Calculated properties

amorphous SiO2 surface with an F coverage of 4.1 nm⁻², ligand transfer F* + BBr3 → Br* + BFBr2, which hands Br to a top Si atom (originally bonded to 3 O and 1 F), cell area 1.45 nm² by rev-vdW-DF2//r²SCAN+rVV10 (remark: not checked against measurements; one patch of a glass that a learned potential made; the surface is metastable, as it has a lower form) -> energy of adsorption before the reaction step (negative if bound) -0.42 eV, E_rxn, isolated reactants to isolated products -0.04 eV, ΔE from separated reactants to adsorbed products, prior to desorption -0.27 eV, desorption energy of the volatile product 0.23 eV
tetragonal rutile SnO2, nitrogen on the oxygen site adjacent to nitrogen on the oxygen site, charge -1, Cs but nearly C2h symmetry, local vibrational mode: the highest of 2, mainly a stretch of Sn-N by r2SCAN meta-GGA -> modal KE fraction on the defect N with the smaller d_min(N–Sn) 0.80, kinetic energy fraction of the mode localized on an O atom near the defect 0.10, tilt of the oscillation direction away from the c-axis for the defect's nitrogen with the smaller separation from its nearest tin 90 degrees
C (space group Fd-3m), Be on C's site next to a vacancy of C, net spin 2 μB at charge -2 and 1 μB at charge -3 by r2SCAN meta-GGA (remark: an unsure charge correction; such energies were too low in their lab check) -> E_opt (vertical), electron photoionization to the conduction band from charge -3 0.13 eV, vertical PL energy, valence band hole captured by the defect at q = -3 4.23 eV
beta-Ga2O3 (space group C2/m), sulfur on the oxygen site adjacent to a gallium vacancy, charge 0, spin 1/2, on the Ga site with 4 O at a mean 1.84 Å and the O site with 3 Ga at a mean 1.87 Å, about C1 symmetry, nucleus: O with 3 Ga at 1.92 to 1.98 Å, 2.4 Å from the atom with the most spin by HSE06 hybrid DFT (remark: a lower, rearranged state exists) -> oxygen-17 hyperfine interaction tensor eigenvalue closest to zero -81.6 MHz, principal component of A(¹⁷O) with the second-largest magnitude -81.7 MHz, largest-magnitude principal value of the ¹⁷O hyperfine tensor -184 MHz, core-polarization contribution to the ¹⁷O isotropic hyperfine coupling constant 28.2 MHz
gaseous AlH2(NEtMe), name: (ethylmethylamido)dihydridoaluminium by G0W0@ωB97X-D3(BJ)//ωB97X-D3(BJ) (remark: not checked against measurements) -> ionisation energy of occupied level 8, counted from the highest, degenerate levels grouped 14.5 eV, ionisation energy of occupied level 9, counted from the highest, degenerate levels grouped 14.9 eV, ionisation energy of occupied level 10, counted from the highest, degenerate levels grouped 15.8 eV, ionisation energy of occupied level 11, counted from the highest, degenerate levels grouped 16.6 eV, ionisation energy of occupied level 12, counted from the highest, degenerate levels grouped 19.5 eV, ionisation energy of occupied level 13, counted from the highest, degenerate levels grouped 21.8 eV
bilayer of GaSe-type Ga2SSe (S-Ga-Ga-Se from the bottom) on PtSe2 in AbC BccB stacking, stacking notation starts at the bottom, capitals mark anions, common in-plane lattice imposed on the layers by HSE06-D3(BJ) on r²SCAN+rVV10 geometries (remark: not checked against measurements; sensitive to the layer spacing, which this method didn't relax) -> energy relative to AbC AbbA stacking 13.33 meV per unit cell
the gas-phase ligand exchange Ir(Me-amd)(CO)2 + Si2H6 → IrH(CO)2 + CH3NC(CH3)N(CH3)SiH2SiH3, Me-amd: N,N'-dimethylacetamidinate by transition-state theory with Eckart tunneling on PW6B95-D3(BJ)//ωB97X-D3(BJ) (remark: not checked against measurements) -> log₁₀ of the rate coefficient in cm³ molecule⁻¹ s⁻¹ at 100 °C in the high-pressure limit -24.5, log₁₀ of the rate coefficient in cm³ molecule⁻¹ s⁻¹ at 200 °C in the high-pressure limit -21.5, log₁₀ of the rate coefficient in cm³ molecule⁻¹ s⁻¹ at 300 °C in the high-pressure limit -20.3, log₁₀ of the rate coefficient in cm³ molecule⁻¹ s⁻¹ at 400 °C in the high-pressure limit -19.6
indium zinc oxide (amorphous, 1 In per 2 Zn), O atom (neighbours Zn at 1.88 Å (which has 3 O), Zn at 1.99 Å (4 O), Zn at 2.14 Å (4 O), In at 2.20 Å (6 O); 3.05 Å from the defect) at an O vacancy (charge +2; the missing O was bonded to 4 Zn; nearest metals Zn at 2.0 Å, Zn at 2.1 Å, Zn at 2.3 Å, Zn at 2.5 Å and Zn at 3.5 Å) by r2SCAN meta-GGA (remark: not checked against measurements; a learned potential made the glass; includes a lasting rearrangement of the glass; without the cell's charged background, about 0.2 eV higher per unit of positive charge; with the core hole its sign may differ) -> O 1s binding energy shift in the initial-state approximation, relative to the O mean in the pristine film 0.36 eV, ΔE_B(O 1s, initial state) with respect to the same site in the defect-free cell 0.42 eV
acidic Sn–O hydrolysis (cluster: Sn(OH)3-OSn(OH)3, model for: SnO2, etchant: aq. H3O⁺), hydrolysis reaction, 6 additional explicit waters, etchant concentration 1 mol/L by LC-ωPBE-D3(BJ)/SMD//B3LYP-D4 (remark: this method missed its lab check; the metal has fewer neighbors than in many solids, so may react far more easily than its film; the metal may hold too few waters; ωB97M-V's barriers on metals are below measured ones; forms with a further bridge, which can be much lower, were left out) -> largest free energy barrier at 25 °C measured from the reactants or any preceding minimum 60.6 kJ mol⁻¹, lg(k/s⁻¹) per bond from Eyring theory at 25 °C and c(etchant) = 1 mol/L 2.2
bilayer of SnSSe (S-Sn-Se from the bottom) on SnS2 in AbC AcB stacking, stacking notation starts at the bottom, capitals mark anions, common in-plane lattice imposed on the layers by HSE06 on r²SCAN+rVV10 geometries (remark: not checked against measurements) -> valence-band maximum (VBM) at Γ vs. vacuum above the slab -6.450 eV, contribution of layer 1 from the bottom to the valence band maximum 0.00 %, contribution of layer 2 from the bottom to the valence band maximum 100 %, conduction band edge at M with respect to the vacuum level above the slab -4.883 eV, layer-projected weight of the conduction band minimum (CBM) on layer 1 from the bottom 23 %, layer-projected weight of the conduction band minimum (CBM) on layer 2 from the bottom 77 %
Mo3Si (space group Pm-3n), molybdenum vacancy hopping, host-atom diffusion by RPBE on r²SCAN geometries (remark: not checked against measurements; an upper bound; activation energies built on it missed their lab check) -> 3D migration barrier 2.98 eV
2H-AlN, carbon on the nitrogen site adjacent to oxygen on the nitrogen site, charge -1, spin 1/2, about Cs symmetry, nucleus: Al with 3 N at 1.90 to 1.95 Å and 1 O at 2.02 Å, with the most spin, mean of 2 alike by PBEsol on HSE06 geometries (remark: this charge is never the stable one; the isotropic part lacks core polarization) -> isotropic hyperfine parameter a for ²⁷Al 204 MHz, ²⁷Al anisotropic hyperfine constant b (A∥ = a + 2b) 14.5 MHz
rutile TiO2 (space group P42/mnm), osmium on the titanium site, charge -1, spin 1/2, about C2h symmetry, nucleus: O with 2 Ti at 1.94 to 1.95 Å and 1 Os at 2.00 Å, 2.0 Å from the atom with the most spin, mean of 2 alike by HSE06 hybrid DFT -> oxygen-17 hyperfine interaction tensor eigenvalue closest to zero 6.87 MHz, principal component of A(¹⁷O) with the second-largest magnitude -8.13 MHz, largest-magnitude principal value of the ¹⁷O hyperfine tensor 8.33 MHz, core-polarization contribution to the ¹⁷O isotropic hyperfine coupling constant 3.37 MHz
the aqueous conversion of [Bi(C4H3O6)(H2O)3] (roughly octahedral, singlet, ligand bound by 1 alcohol O and 2 carboxyl O, protonated at alcohol O) to [Bi(C4H3O6)(H2O)2] (square pyramidal, singlet, ligand bound by 1 alcohol O and 2 carboxyl O, protonated at alcohol O), balanced by liquid water; ligand, in any protonation state: L-tartrate by ωB97M-V/SMD//B3LYP-D4 with no outer waters (remark: not checked against measurements) -> change in standard Gibbs free energy at 25 °C -4.5 kJ mol⁻¹
the reaction CH3CH(CH3)OH* → CH3C(CH3)OH* + H* on Ru(0001) precovered with 2.9 PF3 per nm², 1.02 nm² cell by r²SCAN+rVV10//rev-vdW-DF2 (remark: the same calculation in rev-vdW-DF2 missed its lab check on clean surfaces' barriers) -> intrinsic activation energy of the surface step, from the adsorbed reactant 0.78 eV, change in transition-state energy from the clean surface, with both energies relative to the gas -0.13 eV
RP-phase Sr5Ti4O13 with 4 Ba_Sr per 2 f.u., lowest arrangement found, stress-free, space group Fmm2, the ideal Ruddlesden-Popper cell's axes a ≤ b by r²SCAN+rVV10 (remark: not checked against measurements; functionals disagree on how polar it is; includes local shifts around the defects) -> average a-axis polar displacement of titanium atoms 0.046 Å, average polar displacement of Ti along b 0.046 Å, average polar displacement of Ti along c 0.000 Å
first transition state in the aqueous cleavage of the Si-C bond of Si(OH)2-CH2 in the ring Si(OH)2CH2(SiH2CH2) (a cluster model of SiC or SiCO) by F⁻, 3 further explicit waters, etchant at 1 mol/L, associative path; at this point: Si-F forms by B3LYP-D4/C-PCM -> silicon–carbon separation along the bond to the leaving group 1.897 Å, unsigned wavenumber of the imaginary mode 145 1/cm, bond-forming Si–F distance 2.186 Å, bond angle between the attacking and departing groups 88 degrees
PbGeSSe monolayer of the SnS structure type whose top side carries Ge and S and whose bottom side carries Pb and Se, zigzag-polarized form, at the polar phase's lattice by DFT-LDA (remark: not checked against measurements) -> E_tot w.r.t. the polar form 161.62 meV per 4-atom cell
vacuum-separated Hf0.5Zr0.5O2 (101) slab containing 6 cation planes and constructed from the tetragonal structure (space group P42/nmc), indexed on a 3.6 × 3.6 × 5.2 Å cell, Hf and Zr in alternate planes, with 2 H2O taken up on each face, doped with 2 N for O and 1 O vacancy per 45 Å² cell, dopants in the second cation layer at the face with the higher vacuum level before doping by LDA on r²SCAN+rVV10 geometries (remark: not checked against measurements; includes a lasting rearrangement of the host) -> dissolution energy of N from NH3 with formation of H2O 2.610 eV per N
interstitial Sb in amorphous SiBCN containing 8% H, charge state +2, E_F at midgap, averaged over the lowest-energy site of each cell by PBEsol on r²SCAN geometries (remark: not checked against measurements; the glass is a bond-switching model; the guest binds to a flaw of the glass in some cells; charge or spin leaves the guest in some cells; the glass settled further in some cells; this method may prefer other sites) -> solution energy relative to bulk Sb 2.52 eV, solution energy with a gas-phase Sb atom as reference -0.58 eV
zinc-blende Si0.5Ge0.5, silver on the silicon site, an ordered alloy, charge 0, spin 1/2, about Cs symmetry, nucleus: Ge with 3 Si at 2.38 to 2.40 Å and 1 Ag at 2.54 Å, with the most spin, mean of 2 alike by HSE06 hybrid DFT (remark: not the lowest state that a search found; not HSE06's ground state; may be spin-contaminated; sensitive to the k-mesh; rough, as it's sensitive to the k-mesh; the isotropic part lacks core polarization) -> ⁷³Ge isotropic HF parameter a -45.4 MHz, anisotropic ⁷³Ge hyperfine coupling constant b (A∥ = a + 2b) -13.7 MHz
monoclinic HfO2, tin on the hafnium site adjacent to tungsten on the hafnium site, spin-1 center in the 0 charge state, symmetry close to C1 by PBEsol on HSE06 geometries -> total spin population on the Hf atoms 0.11 electrons, total spin population on the O atoms 0.51 electrons, total spin population on the Sn atoms 0.03 electrons, total spin population on the W atoms 1.35 electrons
amorphous Al2O3 on amorphous InGaZn4O7, O atom (bonded to 2 Zn at 1.89 to 1.93 Å and 1 In at 2.01 Å; 6.0 Å from the defect's centre; 6.3 Å into the amorphous InGaZn4O7 from the interface) at N on O's site with added H (charge +5; spin moment 1 μB; 6.7 Å into the amorphous InGaZn4O7 from the interface) in a stack by HSE06 ΔSCF (remark: atoms' shifts narrowly missed their lab check; one small model of the interface; the mean of any spin-split line; includes a wider rearrangement of the stack; an unsure alignment; atoms move off their sites) -> O 1s core-level shift with respect to the mean binding energy in the interior of a-InGaZn4O7 without the defect 0.14 eV
bare Ag(111), adsorbed product of the step ZnEt2 → ZnEt* + Et*, coverage 0.87 per nm² by r²SCAN on r²SCAN+rVV10 geometries (remark: the product may have lower forms) -> work function after adsorption 4.34 eV
interstitial H near the interface of amorphous Al2O3 on SnO(001), 0.0 Å into SnO off interface 1, relaxed to 1 O bond(s) at charge +1 and to 1 Sn bond(s) at charge -1 by r²SCAN+rVV10 (remark: one site in one model; one charge is only metastable; includes a wider rearrangement of the stack; the H stays a proton, with its electrons on the stack's own atoms; its depth differs with its charge; the same calculation in HSE06 missed its lab check) -> thermodynamic charge-state transition energy (+1/0) from the valence band top of SnO 2.08 eV
CH3CH2I adsorbed on the Mo(110) surface with 2.3 preadsorbed acetylacetonate ligands per nm², 1.75 nm² cell, acac: acetylacetonate by optB88-vdW//rev-vdW-DF2 (remark: the same calculation in rev-vdW-DF2 missed its lab check on clean surfaces; the layer has a lower arrangement that the search missed; the clean surface's cell may differ in width) -> change in adsorption energy relative to the clean surface (positive = weaker binding) 0.32 eV
surface obtained by adding 3.1 F atoms per nm² to bare Al(100), recoil ejection of AlF from the surface, entire AlF fragment knocked perpendicularly away from the surface, initially held by 3 Al–F bonds with its Al atom 1.62 Å lower than the highest atom, lateral cell area 1.27 nm², 0 K by PBEsol on r²SCAN geometries (remark: the same calculation in r2SCAN missed its lab check on differences between elements' cohesive energies) -> unrelaxed removal energy of neutral AlF (all atoms fixed) 5.52 eV
Ti-O bond-breaking step in wet etching of TiO2 (modeled by the Ti(OH)3-OTi(OH)3 cluster) by liquid water, hydrolyzed in pure water, 6 more waters included explicitly by ωB97M-V/SMD//B3LYP-D4 (remark: this method missed its lab check; the change with temperature is unreliable; the metal has fewer neighbors than in many solids, so may react far more easily than its film; the metal may hold too few waters; ωB97M-V's barriers on metals are below measured ones; forms with a further bridge, which can be much lower, were left out) -> largest free energy barrier at 80 °C measured from the reactants or any preceding minimum 38.7 kJ mol⁻¹, base-10 logarithm of the per-bond Eyring rate (s⁻¹) in neat water at 80 °C 7.1, largest free energy barrier at 160 °C measured from the reactants or any preceding minimum 58.0 kJ mol⁻¹, base-10 logarithm of the per-bond Eyring rate (s⁻¹) in neat water at 160 °C 6.0
InSb (F-43m) with Te on 1.56% of the Sb sites (2.3×10²⁰ cm⁻³), periodic array of neutral dopants, at the undoped r2SCAN+rVV10 lattice, no spin-orbit coupling by TASK on r²SCAN geometries (remark: the same calculation in HSE06 missed its lab check; the sampled k-points may miss some valleys) -> Fermi level relative to the valence band maximum 1.296 eV, optical band gap widening 0.956 eV, electron optical effective mass 0.178 m_e, bare free-carrier plasmon energy 1.32 eV
Sn-substituted perovskite BaZrO3 (6 Sn on Zr sites per 8 formula units), one SQS supercell relaxed to zero stress, P4/mmm symmetry by HSE06 on r²SCAN+rVV10 geometries (remark: not checked against measurements) -> calculated E_g 3.75 eV
sphalerite (ZnS), silver on the zinc site adjacent to a sulfur vacancy, charge -1, atom: S with 3 Zn at 2.29 to 2.31 Å and 1 Ag at 2.75 Å, 2.2 Å from the defect by PBEsol ΔSCF on r²SCAN geometries (remark: such values missed their lab check, which had only other elements) -> S 2p core-level shift relative to the perfect crystal -0.81 eV
interstitial Ga in amorphous Y2O3, most stable site in each amorphous cell, cell-averaged by HSE06 on r²SCAN geometries (remark: not checked against measurements; a learned potential made the glass) -> transition level ε(0/+) measured from the VBM 4.33 eV